Simulation summary

We ran PBE on Pb4Sn2Se4TeS (Amm2) (remark: doubtful: it includes the strain energy of another functional's geometry) and found that its mixing enthalpy with respect to I4mm Pb2SnSe2Te and I4mm Pb2SnSe2S is 8.979 meV per atom.